HSE06+D3 predicts that Ga1 In1 Te5 (Cmc2_1, orthorhombic) has a mixing energy relative to Ga2Te5 and In2Te5 in the Cmc21 structure of 3.206 meV atom⁻¹.